First-principles data

ScPd2CuGa2 (space group P-3m1); PBEsol (remark: without LO-TO splitting); highest optical phonon frequency at Γ 233 cm^-1
Pt2AuHg3 (space group P4/mmm), external pressure of 3 GPa; r2SCAN (remark: without LO-TO splitting); highest optical phonon frequency at Γ 145 cm^-1